AgAl3As2Se2 (space group P-4m2) by DFT (PBEsol) -> lowest optical phonon frequency at Γ (imaginary shown as negative) 35.71 cm⁻¹